First-principles data

We ran r²SCAN on UPt3 [P63/mmc] and found that its first-neighbor distance r(Pt–Pt) is 2.82 Å and its nearest-neighbour U–Pt distance is 2.89 Å.
When K2MgWO2(PO4)2 [P1] is calculated with r²SCAN, the nearest-neighbour P–O distance is 1.50 Å, the nearest-neighbour W–O distance is 1.75 Å, the nearest-neighbour Mg–O distance is 1.99 Å and the nearest-neighbour K–O distance is 2.60 Å.
When orthorhombic WRh₂Ir [Cmcm] is calculated with r²SCAN, the first-neighbor distance r(Rh–Rh) is 2.68 Å and the nearest-neighbour W–Ir distance is 2.68 Å.
We ran r2SCAN+U+rVV10 on orthorhombic Cr₃Cl₅F [Cmmm] and found that its nearest-neighbour Cr–F distance is 2.07 Å and its nearest-neighbour Cr–Cl distance is 2.36 Å.
When trigonal CuNb₄C₂S₄ [P3m1] is calculated with r2SCAN+rVV10, the nearest-neighbour Cu–S distance is 2.17 Å, the nearest-neighbour Nb–C distance is 2.22 Å and the nearest-neighbour Nb–S distance is 2.49 Å.
We ran r²SCAN on YbNiC2 [Amm2] and found that its first-neighbor distance r(C–C) is 1.35 Å, its nearest-neighbour Ni–C distance is 1.94 Å and its nearest-neighbour Yb–C distance is 2.64 Å.
We ran r²SCAN on CaPdZn3 [Cmcm] and found that its first-neighbor distance r(Zn–Zn) is 2.49 Å, its nearest-neighbour Pd–Zn distance is 2.58 Å and its nearest-neighbour Ca–Zn distance is 3.01 Å.
When orthorhombic Ti₃Nb₂Sn [Cmmm] is calculated with r²SCAN, the nearest-neighbour Ti–Nb distance is 2.75 Å and the nearest-neighbour Ti–Sn distance is 2.88 Å.
When tetragonal CsMnI₂Cl [P4/mmm] is calculated with r2SCAN+U+rVV10, the nearest-neighbour Mn–Cl distance is 2.50 Å, the nearest-neighbour Mn–I distance is 2.94 Å and the nearest-neighbour Cs–I distance is 3.86 Å.
When MnAl2Ge [Cmcm] is calculated with r²SCAN, the nearest-neighbour Mn–Ge distance is 2.42 Å and the nearest-neighbour Mn–Al distance is 2.59 Å.
We ran r²SCAN on V3Ni2Rh3 [Pmmm] and found that its nearest-neighbour Ni–Rh distance is 2.58 Å, its nearest-neighbour V–Rh distance is 2.58 Å and its first-neighbor distance r(V–V) is 2.60 Å.
When Cs2PbTa2O7 [Imm2] is calculated with r²SCAN, the nearest-neighbour Ta–O distance is 1.84 Å, the nearest-neighbour Pb–O distance is 2.53 Å and the nearest-neighbour Cs–O distance is 2.91 Å.
When tetragonal Ba₂SrAg₃O₆ [P4/mmm] is calculated with r²SCAN, the nearest-neighbour Ag–O distance is 2.01 Å, the nearest-neighbour Sr–O distance is 2.63 Å and the nearest-neighbour Ba–O distance is 2.89 Å.
We ran r²SCAN on tetragonal La₅Ag₂Al [I4/mcm] and found that its first-neighbor distance r(Ag–Ag) is 3.05 Å, its nearest-neighbour La–Ag distance is 3.22 Å and its nearest-neighbour La–Al distance is 3.36 Å.
We ran r²SCAN on monoclinic ErWO₄Cl [C2/m] and found that its nearest-neighbour W–O distance is 1.75 Å, its nearest-neighbour Er–O distance is 2.25 Å and its nearest-neighbour Er–Cl distance is 2.69 Å.
We ran r²SCAN on orthorhombic SrAu₂Ge [Cmcm] and found that its nearest-neighbour Au–Ge distance is 2.61 Å and its nearest-neighbour Sr–Ge distance is 3.12 Å.
When Cr2VO6 [Pbcn] is calculated with r2SCAN+U, the nearest-neighbour V–O distance is 1.76 Å and the nearest-neighbour Cr–O distance is 1.87 Å.
When orthorhombic SrGdCuSe₃ [Pnma] is calculated with r2SCAN+rVV10, the nearest-neighbour Cu–Se distance is 2.44 Å, the nearest-neighbour Gd–Se distance is 2.86 Å and the nearest-neighbour Sr–Se distance is 3.11 Å.
When tetragonal Sc₂TiRu₅Si₂ [P4/mbm] is calculated with r²SCAN, the nearest-neighbour Ru–Si distance is 2.34 Å, the nearest-neighbour Ti–Ru distance is 2.63 Å and the nearest-neighbour Sc–Si distance is 2.74 Å.
When hexagonal PrGdH₂Br₄ [P6̄m2] is calculated with r2SCAN+rVV10, the nearest-neighbour Gd–H distance is 2.28 Å, the nearest-neighbour Pr–H distance is 2.28 Å, the nearest-neighbour Gd–Br distance is 2.96 Å and the nearest-neighbour Pr–Br distance is 3.02 Å.
When tetragonal LiMnNpO₆ [P4₂nm] is calculated with r²SCAN, the nearest-neighbour Mn–O distance is 1.86 Å, the nearest-neighbour Np–O distance is 2.00 Å and the nearest-neighbour Li–O distance is 2.03 Å.
We ran r2SCAN+rVV10 on K2ScNpSe4 [P2/m] and found that its nearest-neighbour Sc–Se distance is 2.76 Å, its nearest-neighbour Np–Se distance is 2.92 Å and its nearest-neighbour K–Se distance is 3.21 Å.
When orthorhombic TlH₂SCl [Pmma] is calculated with r2SCAN+rVV10, the nearest-neighbour H–S distance is 1.36 Å, the nearest-neighbour H–Cl distance is 2.38 Å and the nearest-neighbour Tl–Cl distance is 3.17 Å.
When tetragonal Hf₂ZrPd [P4/mmm] is calculated with r²SCAN, the nearest-neighbour Hf–Pd distance is 2.87 Å and the nearest-neighbour Hf–Zr distance is 3.11 Å.